Computed values

At the BEEF-vdW level, In$_{2}$ZrC (P6$_{3}$/mmc, #194) shows a C33 of 166.1 GPa, a C44 of 25.52 GPa, a Poisson's ratio ν$_{H}$ in the Hill approximation of 0.332, an aggregate compressional wave velocity V$_{P}$ of 4.287 km s⁻¹, a transverse sound velocity v$_{t}$ of the polycrystalline aggregate of 2.150 km s⁻¹ and a Θ$_{D}$ (elastic) of 267.9 K.